Computed values

When Sn$_{4}$Cu$_{2}$AuAg (P3m1, No. 156) is calculated with DFT-PBE, the D(E) averaged from about 0.2 eV below to about 0.2 eV above E$_{F}$ is 0.374 states/eV per atom.

When MoWC$_{2}$O$_{2}$ (Cm, No. 8) is calculated with PBE+D3(BJ), the D(E) averaged from about 0.2 eV below to about 0.2 eV above E$_{F}$ is 0.295 states/eV per atom.

When TiHf$_{3}$N$_{4}$ (R-3m, No. 166) is calculated with DFT-PBE, the D(E) averaged from about 0.2 eV below to about 0.2 eV above E$_{F}$ is 0.311 states/eV per atom.

We ran DFT-PBE on an isolated sheet of W$_{2}$NbS$_{3}$Se$_{3}$ and found that its D(E) averaged from about 0.2 eV below to about 0.2 eV above E$_{F}$ is 0.439 states/eV per atom.

We ran DFT-PBEsol on WCrCN (I-4m2) and found that its D(E) averaged from about 0.2 eV below to about 0.2 eV above E$_{F}$ is 0.646 states/eV per atom, its electron spin polarization in an energy window around E$_{F}$ is 21.32 % and its highest spin magnetic moment among all atomic sites is 1.771 Bohr magnetons.

We ran DFT-PBE on TiSi (Cmmm) (-1% biaxial strain in the (001) plane) and found that its D(E) averaged from about 0.2 eV below to about 0.2 eV above E$_{F}$ is 0.553 states/eV per atom, its strain energy is 1.941 meV atom⁻¹ and its average in-plane stress (tensile positive) is -1.954 GPa.

We ran DFT-PBE on In$_{3}$Pt$_{2}$ (P-3m1, No. 164) (remark: doubtful: the average over energy may be far from the value at the Fermi level itself, and can even change the other way) and found that its D(E) averaged from about 0.2 eV below to about 0.2 eV above E$_{F}$ is 0.256 states/eV per atom.

We ran r2SCAN+rVV10 on antiperovskite AlLa$_{3}$C (+1.2% shear strain between [110] and [001]) and found that its D(E) averaged from about 0.2 eV below to about 0.2 eV above E$_{F}$ is 0.613 states/eV per atom, its strain energy is 0.466 meV atom⁻¹ and its shear stress component is 0.444 GPa.